1. Fe<sub>2</sub>ScSi<sub>2</sub> (space group I4/mmm, tetragonal), transition: Curie: r²SCAN energy of disordered spins above the order 167 meV per spin, share of their size that disordered spins keep 93 %, change of pressure as the spins disorder -1.0 GPa
2. La<sub>14</sub>Na<sub>2</sub>Ge<sub>7</sub>Te<sub>8</sub> (space group C2/m, monoclinic): r²SCAN volume 34 Å³ per atom
3. AuMnSe<sub>2</sub> (space group P6<sub>3</sub>/mmc, hexagonal): r²SCAN (remark: the magnetic order is undecided) magnetic moment 1.0 μB per atom
4. In<sub>2</sub>Zn<sub>5</sub>Mg<sub>6</sub>Sb<sub>2</sub>O<sub>18</sub>F<sub>2</sub> (space group I-4, tetragonal): r²SCAN formation energy -2.2 eV per atom
5. Mo<sub>2</sub>GeN (space group P6<sub>3</sub>/mmc, hexagonal): r²SCAN (remark: the magnetic order is undecided) magnetic moment 0.0 μB per atom
6. Li2WO4·H2O (space group Pna21): r²SCAN depth of the self-trapped electron's level 2.58 eV, electron self-trapping energy 1.11 eV, depth of the level of an electron self-trapped on W 2.58 eV
7. antiperovskite ZnCo<sub>3</sub>N: r²SCAN magnetic moment 0.7 μB per atom
8. Zr<sub>6</sub>TaIn<sub>3</sub>C<sub>6</sub>Bi<sub>2</sub> (space group P-3m1, trigonal), face: (0 1 7): r2SCAN+rVV10 share of the equilibrium shape on {017} 29 %